DFT results

formula	symmetry	case	theory	remark	result	experiment
CaIn3Bi2	C2/c	(001) surface, 13.2 Å film	HISS	doubtful: it includes the strain energy of another functional's geometry	surface energy σ 0.4 J/m²	-
ScNi2Ge2	I4/mmm	(100) surface, 7.7 Å film	BEEF-vdW	-	computed band gap 0.0 eV	-
ZrPdSn	P63/mmc	neutral Pd vacancy, 36-atom cell, from the pure elements	PET-MAD-S 1.6 (machine-learned potential)	-	formation energy 1.6 eV	-
(001) AuBaGe2 surface	Cmcm	8.9 Å film	r2SCAN	doubtful	near-Fermi-level density of states (DOS, window half-width ≈ 0.2 eV) 0.493 states/eV per atom	-
NiPd5	R32	-	r2SCAN	-	cell volume per atom 14 Å³ per atom	-
(010) AgCdInSe3 surface	Cm	8.5 Å film	HSE06	-	surface energy σ 0.3 J/m²	-
ordered CuIn0.5Al0.5S0.5Se1.5	P1	phosphorus on the sulfur site (PS), 1 in 4	r2SCAN	-	lattice parameter along the a axis 5.612 Å; b lattice parameter 5.617 Å; lattice constant c 6.886 Å; average distance from the dopant site to its 4 nearest neighbors 2.310 Å; per-atom volume change ΔV/V0 0.199 %	-
GaIn5P6	C2	-	HSE06	-	lattice parameter along the a axis 13.02 Å; b lattice parameter 5.826 Å; lattice constant c 8.245 Å; calculated density 4.642 g/cm3; mean nearest-neighbor separation 2.479 Å; ∠(a, c) of the conventional cell 108.4 degrees	-
Zr4Se2Te3S3	Cm	-	r²SCAN+D3(BJ)	-	calculated density 5.069 g/cm3; mean nearest-neighbor separation 2.654 Å; lattice parameter along the a axis 13.04 Å; b lattice parameter 7.625 Å; lattice constant c 9.208 Å; ∠(a, c) of the conventional cell 134.2 degrees	-
NaFeP	P4/nmm	(101) surface, 9.8 Å film	r²SCAN+rVV10	-	near-Fermi-level density of states (DOS, window half-width ≈ 0.2 eV) 0.425 states/eV per atom; spin polarization near the Fermi level 48.30 %; largest local magnetic moment (spin contribution) 2.379 μB	-
wurtzite BP	P63mc	cobalt on the boron site (CoB), 1 in 24	r2SCAN	-	computed max. energy gap near EF 0.385 eV; computed energy gap between occupied and unoccupied states 0.385 eV	undoped BP (adamantine, F-43m): band gap 2.0 eV (300 K)
BaCoO8Se2	R-3	sulfur on the oxygen site (SO) (4-fold site), 1 in 24	BEEF-vdW	-	total magnetic moment per cell 9 μB; largest local magnetic moment (spin contribution) 2.628 μB	-